Formula; Case; Theory; Remark; Result
cubic Y2O3; Si dopant on an Y site, charge +1, C2 symmetry, local vibrational mode: the 2nd highest of 4; DFT (r2SCAN); its lab check passed, but had no case like this; harmonic vibrational frequency shift on substituting ³⁰Si for the defect's ²⁸Si -7.8 cm^-1
substitutional B on the Ti site 4.2 Å below the Si-terminated C49-TiSi2(021) surface; axes a < c < b, B relaxes off the site; RPBE on rescaled rev-vdW-DF2 geometries; "the same calculation in rev-vdW-DF2 missed its lab check on pure metals; the real surface would probably be partly covered by its own adatoms; metastable, as a structure with a displaced host atom lies lower"; reaction energy of B-for-Ti substitution by BH3 gas, with 3/2 H2(g) and solid Ti as by-products 3.46 eV